Calculated properties

| Compound | Symmetry | Case | expt. | Method | Remark | Result |
|---|---|---|---|---|---|---|
| HfSn3S8 | P-3m1 | - | - | HSE06@PBE | - | theoretical direct gap E_g,dir 1.587 eV |
| ZnAl2 | Immm | gallium-for-aluminum substitution (GaAl), substituted fraction x = 1/18 | - | PBEsol | - | length of lattice vector a 2.817 Å; b-axis lattice constant 3.955 Å; c lattice constant 8.463 Å; average nearest-neighbor distance at the 12-coordinate dopant site 2.822 Å; relative change in mean atomic volume 0.040 % |
| hcp Hf | P63/mmc | (11-20) surface, 9.6 Å film | - | r2SCAN | doubtful: it includes the strain energy of another functional's geometry | γ_surf 2.01 J/m² |
| BP | Imm2 | neutral boron vacancy defect (VB), biaxial ε_∥ = -1.2% on (110), 32 atoms/cell | undoped BP (zinc blende, F-43m): band gap = 2.0 eV | LDA | doubtful: the moment doesn't fit the electron count, so bands are partly filled on this k-mesh | theoretical widest DOS gap near the Fermi level E_F 0.279 eV; theoretical gap between the highest occupied and lowest unoccupied levels 0.000 eV |